We ran r²SCAN on a $\mathrm{Si_{Sb}}$ center in CHf$_{2}$Sb (R-3m) (1 in 7) and found that its density of states within about 0.4 eV of the Fermi energy is 0.493 states/eV per atom. When Ge$_{6}$HfNi$_{6}$ (P6/mmm) is calculated with r²SCAN, the density of states within about 0.4 eV of the Fermi energy is 0.550 states/eV per atom. When a neutral Ir vacancy (site 2 of 3) in Sr2Ir5Ge4 (Fmmm) (33-atom cell) is calculated with LDA, the density of states within about 0.4 eV of the Fermi energy is 0.405 states/eV per atom. When a neutral Ir vacancy (next to 5 Ir and 7 Rh) in Ir2Rh3 (P-1) (30-atom cell) is calculated with HSE06, the density of states within about 0.4 eV of the Fermi energy is 0.838 states/eV per atom. We ran r²SCAN on Hf substituting for Y in tetragonal YC2 (I4/mmm) (1 in 8) and found that its density of states within about 0.4 eV of the Fermi energy is 0.246 states/eV per atom. We ran r²SCAN+rVV10 on CoMn$_{2}$S$_{6}$ (C2/m) and found that its density of states within about 0.4 eV of the Fermi energy is 0.400 states/eV per atom, its spin polarization near E$_{F}$ is 33.12 % and its maximum atom-resolved spin moment is 3.036 μB. We ran r²SCAN+D3(BJ) on BaCu$_{2}$Sr$_{3}$ (C2/m) and found that its density of states within about 0.4 eV of the Fermi energy is 0.855 states/eV per atom. When a neutral $\mathrm{V_{Fe}}$ center (site 2 of 4) in Fe$_{7}$Ni (R-3m) (32-atom cell) is calculated with WC, the density of states within about 0.4 eV of the Fermi energy is 0.876 states/eV per atom, the spin polarization near E$_{F}$ is -37.89 %, the net spin magnetic moment per cell is 73.67 μB and the maximum atom-resolved spin moment is 2.849 μB. When Ag$_{3}$SiTe$_{4}$ (I-42m) is calculated with r²SCAN, the density of states within about 0.4 eV of the Fermi energy is 0.495 states/eV per atom. We ran BLYP on Au$_{2}$Pd$_{9}$Zr (P4/mmm) and found that its density of states within about 0.4 eV of the Fermi energy is 0.867 states/eV per atom. We ran r²SCAN on Ga substituting for Al (site 1 of 3) in Sr4CaAl9 (R-3m) (11.1% Ga) and found that its density of states within about 0.4 eV of the Fermi energy is 0.426 states/eV per atom. We ran SCAN+rVV10 on Al$_{2}$Co$_{2}$RhRuTi$_{2}$ (P-4m2) and found that its density of states within about 0.4 eV of the Fermi energy is 0.258 states/eV per atom, its spin polarization near E$_{F}$ is 90.68 % and its maximum atom-resolved spin moment is 1.009 μB.